Calculated properties

Within r2SCAN+rVV10, the point defect Sn_Cu in rhombohedral β-CuCNS (site fraction 1/8) (remark: doubtful: differences from other cells or methods may come from unequal k-meshes, smearings or other settings) is found to have a maximum site-projected spin moment of 0.115 μB.